Calculated properties

[HSE06+D3(BJ)] rhombohedral Th2S2SeH2 (space group R-3m, #166), sheet, 3-layer-thick film (remark: doubtful: the result may have an error that comes from the set-up or the analysis): CBM effective mass = 0.60 m0
[HSE06 hybrid DFT] monoclinic Ba2SiSSe3 (space group P2_1/m, #11), neutral V(Se) defect (site 2 of 2), 28-atom supercell: calculated max. energy gap near EF = 2.877 eV, calculated HOMO-LUMO gap = 2.877 eV
[HSE06 hybrid DFT] monoclinic Ta3Mo (space group P2_1/m, #11), (010)-oriented surface, d_slab = 9.2 Å (remark: doubtful: it includes the strain energy of another functional's geometry): E_surf = 2.75 J m-2
[r2SCAN meta-GGA] orthorhombic BaSrGe3 (space group Cmcm, #63), (001)-oriented surface, d_slab = 6.3 Å: electronic DOS in a window of about ±0.2 eV centered on the Fermi energy = 0.595 states/eV per atom
[DFT (PBEsol)] rhombohedral Sc2SiS (space group R-3m, #166), (11-20)-oriented surface, d_slab = 7.4 Å: E_surf = 1.47 J m-2
[r2SCAN meta-GGA] cubic Ti3AuC (space group Pm-3m, #221), neutral V(Ti) defect, 40-atom supercell, elemental reference states (remark: doubtful): E_form = 3.75 eV
[DFT-LDA] rhombohedral Sb4Te3 (space group R-3m, #166), Cr(Sb) defect (3-fold site), 1 in every 16 substituted (remark: doubtful: it includes the strain energy of another functional's geometry): substitutional energy = 1.79 eV
[TASK] CN (space group Pnnm), (010) surface, 7.9 Å film (remark: doubtful): work function φ = 3.97 eV
[r2SCAN meta-GGA] Ca2AuO2Cl (space group R-3m): calculated band gap = 3.32 eV
[HSE06 hybrid DFT] monoclinic ordered ScZrFeSi1.5Ge0.5 (space group Cm, #8): electronic DOS in a window of about ±0.4 eV centered on the Fermi energy = 0.434 states/eV per atom, ΔE_mix vs. C2/m ScZrFeGe2 and C2/m ScZrFeSi2 = 18.11 meV/atom
[HSE06 hybrid DFT] orthorhombic Ag2SiTe3 (space group Cmc2_1, #36), (010)-oriented surface, d_slab = 3.8 Å: mean nearest-neighbour distance = 2.533 Å, height difference between the highest and lowest nuclei in the film = 2.159 Å, min. internuclear distance = 2.416 Å
[r2SCAN+rVV10] Y5ScN6 (space group C2/m), (010) surface, 5.1 Å film: E_surf = 2.89 J m-2
[BLYP] tetragonal RuNi4 (space group I4/m, #87): electronic DOS in a window of about ±0.2 eV centered on the Fermi energy = 1.534 states/eV per atom
[rVV10] trigonal ZrMoSe3Te (space group P3m1, #156), P(Se) defect (site 3 of 3), 1 in every 12 substituted: electronic DOS in a window of about ±0.4 eV centered on the Fermi energy = 0.415 states/eV per atom
[vdW-DF3-opt1] WMoGe4 (space group P4/mmm), (110) surface, 11.7 Å film: electronic DOS in a window of about ±0.2 eV centered on the Fermi energy = 0.649 states/eV per atom
[optB88-vdW] TaAl (space group I41/amd), (100) surface, 9.8 Å film: electronic DOS in a window of about ±0.2 eV centered on the Fermi energy = 0.743 states/eV per atom
[r2SCAN meta-GGA] tetragonal Ga2AlPSb2 (space group I-4m2, #119), neutral Ga(Sb) defect, 30-atom supercell, elemental reference states: E_form = 1.77 eV
[HSE06 hybrid DFT] C15 YbFe2 (space group Fd-3m), neutral Fe-on-Yb antisite, 24-atom cell (remark: doubtful: the cells may be in different spin or electronic states, so their differences needn't come from the stated change): electronic DOS in a window of about ±0.4 eV centered on the Fermi energy = 0.767 states/eV per atom, spin polarization near EF = -70.65 %, total spin magnetic moment of the cell = 42.42 μB, max. atomic spin moment ms = 3.199 μB
[DFT-LDA] tetragonal ZrTa2Al4 (space group I4/mmm, #139), neutral Al(Zr) defect, 28-atom supercell: electronic DOS in a window of about ±0.4 eV centered on the Fermi energy = 0.459 states/eV per atom
[DFT (PBEsol)] monoclinic Al2S3 (space group C2/m, #12), (100)-oriented surface, d_slab = 7.4 Å: ionization energy = 6.17 eV
[HSE06 hybrid DFT] La3Y2ScTe6 (space group C2/m), neutral Te vacancy (next to 3 La, 2 Sc and 1 Y), 36-atom cell: electronic DOS in a window of about ±0.4 eV centered on the Fermi energy = 0.548 states/eV per atom
[SevenNet-l3i5 (machine-learned potential)] monoclinic Sr2CaZn9 (space group C2/m, #12): arithmetic mean of the Voigt and Reuss shear moduli = 5.63 GPa, Hill-averaged Young's modulus = 16.22 GPa, Hill-averaged Poisson ratio = 0.442, vL (polycrystal) = 3.148 km/s, transverse sound velocity vt of the polycrystalline aggregate = 1.017 km/s, Debye temperature from elastic wave velocities = 126.0 K
[DFT (PBEsol)] monoclinic Ti2V2C3 (space group C2/m, #12), (001)-oriented surface, d_slab = 14.8 Å: spin polarization near EF = -7.34 %, max. atomic spin moment ms = 0.491 μB
[HISS] CuNb2O6, (100) film, about 11 Å thick (on the ordered crystal's own axes), with Se for the outermost O: magnetic moment = 0.03 Bohr magnetons per atom